We ran SevenNet-l3i5 (machine-learned potential) on HgZnSeTe in Pmm2 and found that its cell volume per atom is 30.0 Å^3/atom.
We ran TASK on TiSnPtS6 in P3m1 (+1.6% biaxial strain in the (0001) plane, other dimensions held) and found that its calculated minimum direct energy gap is 0.726 eV.